Task: estimate the r2SCAN meta-GGA result for YInCO (P63mc, no. 186).
Answer: direction-averaged hole mass mh (harmonic mean) 0.531 m_0

Task: estimate the r2SCAN meta-GGA result for Sr5Te3SSe (Cm, no. 8).
Answer: direction-averaged hole mass mh (harmonic mean) 0.438 m_0, Voigt–Reuss–Hill shear modulus 25.50 GPa, E_VRH 62.80 GPa, maximum phonon frequency at Γ (simulation cell) 188.0 cm^-1, mixing enthalpy with respect to C2/m Sr5S4Se and C2/m Sr5Te4Se 23.45 meV per atom and ν_VRH 0.231

Task: estimate the LAK result for MgSnN2 (I41/amd).
Answer: direction-averaged hole mass mh (harmonic mean) 0.900 m_0

Task: estimate the MS0 result for Sn2TeSe6 (P-31m).
Answer: direction-averaged hole mass mh (harmonic mean) 1.017 m_0

Task: estimate the DFT (PBEsol) result for MgLi2SnS4 (I-42m, no. 121) (remark: doubtful).
Answer: direction-averaged hole mass mh (harmonic mean) 0.706 m_0

Q: What does mBEEF give for CsRbCaCl2Br2 (I4mm, no. 107) (remark: doubtful)?
A: The direction-averaged hole mass mh (harmonic mean) is 2.701 m_0.

Q: What does r2SCAN meta-GGA give for MgBeGeSiAs4 (I-4)?
A: The direction-averaged hole mass mh (harmonic mean) is 0.244 m_0.

Q: What does rMGGAC give for SrMgS2 (P4/mmm, no. 123)?
A: The direction-averaged hole mass mh (harmonic mean) is 0.544 m_0.